Simulation summary

formula & space group & functional & enthalpy of formation [eV/atom] \\
\hline
ordered Ta$_{0.5}$Nb$_{1.5}$NiSi$_2$ & Cm & r²SCAN & -0.75 \\